compound  symmetry  theory  DD-r²SCANH Eg(min. direct) − Eg(fundamental) [eV]
SiSe  Cmc2₁  DD-r2SCANH with spin-orbit coupling  0.12
MgNb2O6  Pbcn  DD-r2SCANH with spin-orbit coupling  0.00
HfSnO₄  P2/c  DD-r2SCANH with spin-orbit coupling  0.04
As₂O₅  P2₁2₁2₁  DD-r2SCANH with spin-orbit coupling  0.00
AgInSnSe₄  I4̄  DD-r2SCANH with spin-orbit coupling  0.00
Mg₄ZnO₅  C2/m  DD-r2SCANH with spin-orbit coupling  0.33
AgCdInSe₃  Cm  DD-r2SCANH with spin-orbit coupling  0.00
Ag₂MgSiTe₄  I4̄2m  DD-r2SCANH with spin-orbit coupling  0.00